Compound  Symmetry  System  Theory  Average displacement of first-nearest-neighbor atoms away from the defect site [Å]  max. displacement of host atoms [Å]
α-molybdenum diboride  -  neutral point defect v_B, supercell of 24 atoms  r²SCAN  -0.019  0.099
SrAu2ZnSn  I-4m2  neutral Sn-on-Au antisite, 25-atom cell  r²SCAN  0.058  0.120
CdSn6ZnO8  Pm  neutral O vacancy (site 6 of 8), 32-atom cell  r2SCAN+D3(BJ)  0.024  0.373
Zr₇C₂N₅  C2/m  neutral point defect N_C, supercell of 42 atoms  r²SCAN  0.009  0.030
Sr₂IrZn  R3m  neutral point defect v_Ir, supercell of 28 atoms  r²SCAN  0.043  0.124
Sr3MoO6  R-3  neutral O vacancy (site 1 of 2), 40-atom cell  HSE  0.115  1.146
NiAu₄Cu₃  Pmmm  neutral point defect Cu_Ni, supercell of 32 atoms  r²SCAN  0.011  0.020
Ga6PAs2Sb3  Cm  neutral P-on-Ga antisite (next to 2 As and 2 Sb), 36-atom cell  r²SCAN  0.047  0.194